DFT results

At the r2SCAN+U level, a (10-14) slab of huanghoite (BaC2CeFO6) (O termination above 2 O (out of CO2), half a layer of C, C (out of CO2), 2 O, F and O) shows a sphere-integrated magnetisation of the outermost cerium atoms of 0.94 μB.

According to r2SCAN+rVV10, a (-111) slab of C18H20N4NiO6 [P-1] (2 H termination above 2 H and HO) has a sphere-integrated magnetisation of the outermost nickel atoms of 1.66 μB.

According to r2SCAN, a (001) slab of IrO4Sr [C2/c] (O termination above O and SrIr) has a sphere-integrated magnetisation of the outermost oxygen atoms of 0.24 μB and a sphere-integrated magnetisation of the outermost iridium atoms of 0.21 μB.

At the r2SCAN level, the (111) surface of MnSnSb [Fmmm] (ending in Sb over Mn) shows a sphere-integrated magnetisation of the outermost manganese atoms of 4.14 μB.

According to r2SCAN, a (10-10) slab of gamma-manganese sulfide [P63mc] (MnS termination above MnS) has a sphere-integrated magnetisation of the outermost manganese atoms of 4.06 μB.

At the r2SCAN level, a (100) slab of Al2CoNi [P4/mmm] (half a layer of Al termination above CoNi) shows a sphere-integrated magnetisation of the outermost cobalt atoms of 0.88 μB.

According to r2SCAN, a (100) slab of manganese gallium selenide [I-4] (half a layer of Se termination above MnGa2) has a sphere-integrated magnetisation of the outermost manganese atoms of 4.22 μB.

According to r2SCAN+U, the (001) surface of AgMnPO4 [P-1] (ending in O over P) has a sphere-integrated magnetisation of the outermost manganese atoms of 4.05 μB.

According to r2SCAN, the (10-10) surface of MnFeGe [P-3m1] (ending in half a plane of Mn over FeGe) has a sphere-integrated magnetisation of the outermost manganese atoms of 3.79 μB and a sphere-integrated magnetisation of the outermost iron atoms of 2.62 μB.

According to r2SCAN, a (100) slab of mitscherlichite (K2CuCl4·2H2O) (2 Cl termination above 2 H) has a sphere-integrated magnetisation of the outermost copper atoms of 0.65 μB.

At the r2SCAN level, a (11-20) slab of CaIrO6Sr3 [R-3c] (2 Sr termination above 2 O) shows a sphere-integrated magnetisation of the outermost iridium atoms of 0.46 μB.

At the r2SCAN level, a (10-10) slab of O6Rh2Sr [P-31m] (half a layer of SrO2 termination above Rh) shows a sphere-integrated magnetisation of the outermost rhodium atoms of 0.64 μB.